We ran PBEsol on the (10-10) facet of Ba1 La1 Te2 (space group R-3m) (4.0 Å film) and found that its E_vac − E_F is 2.7 eV.
When the (100) facet of Cu1 H2 Ti2 (space group I4/mmm) (9.3 Å film) is calculated with PBEsol, the E_vac − E_F is 3.9 eV.